Calculated properties

Crystal & Space group & Method & ΔE$_f$ [eV atom⁻¹] \\
\hline
YTcSi$_2$ & Cmcm & r²SCAN & -0.53 \\